Calculations on Ta(Zr)–Ga(Zr) in m-ZrO₂ (charge +1, spin 1/2, about C1 symmetry, nucleus: Zr with 7 O at 2.04 to 2.30 Å, 2.3 Å from the atom with the most spin) with DFT-HSE06 (remark: a lower, rearranged state exists; the isotropic part is numerically unsure by about 3 MHz; the isotropic part lacks core polarization) yield a ⁹¹Zr Fermi contact term A_iso of 9.24 MHz.